Calculated properties

compound	symmetry	system	theory	result
ordered Ga$_{0.75}$Al$_{0.25}$P	P-43m	neutral V$_{\mathrm{Ga}}$, Ga-rich limit	r²SCAN	unrelaxed formation energy E$_f$ 5.05 eV
(101)-oriented ordered Hf$_{0.5}$Ti$_{0.5}$O$_2$ surface	I-4m2	outermost layer O, subsurface Hf, from the bulk band edges	HSE06	electron affinity (EA) 3.24 eV